First-principles data

## β-silicon nitride, pair made of an interstitial O atom and a Si antisite on the N site, charge 0, spin 1/2, on the N site with 3 Si at a mean 1.74 Å, about C1 symmetry, nucleus: N with 3 Si at 1.69 to 1.75 Å, 2.9 Å from the atom with the most spin
r²SCAN on HSE06 geometries results
remark: this charge is never the stable one
quadrupolar coupling constant CQ for nitrogen-14: -1.75 MHz
integrated spin magnetization in the atom's Voronoi volume: 0.050 electrons

## wurtzite aluminum nitride, Al antisite on the N site, charge +3, spin 1/2, about C1 symmetry, nucleus: N with 4 Al at 1.81 to 1.89 Å, 3.07 Å from the atom with the most spin
r²SCAN on HSE06 geometries results
remark: this charge is never the stable one
quadrupolar coupling constant CQ for nitrogen-14: 0.50 MHz
integrated spin magnetization in the atom's Voronoi volume: 0.066 electrons

## InGaZnO4 in P2/m, N on O's site next to a vacancy of O, Ga and Zn ordered in rows, charge 0, spin 1/2, on the O site with 2 Ga and 2 Zn at a mean 1.99 Å and the O site with 2 Ga and 2 Zn at a mean 2.03 Å, about C1 symmetry, nucleus: N with 2 Ga at 1.86 to 1.92 Å and 2 Zn at 1.98 to 2.00 Å, part of the defect, 3.77 Å from the atom with the most spin
r²SCAN on HSE06 geometries results
remark: this charge is never the stable one
quadrupolar coupling constant CQ for nitrogen-14: 1.07 MHz
integrated spin magnetization in the atom's Voronoi volume: 0.061 electrons

## wurtzite gallium nitride in No. 186, pair made of a Ga vacancy defect and an O-for-N substitution, charge -1, spin 1/2, about C1 symmetry, nucleus: N with 3 Ga at 1.92 to 1.93 Å, with the most spin
r²SCAN on HSE06 geometries results
quadrupolar coupling constant CQ for nitrogen-14: 3.54 MHz
integrated spin magnetization in the atom's Voronoi volume: 0.777 electrons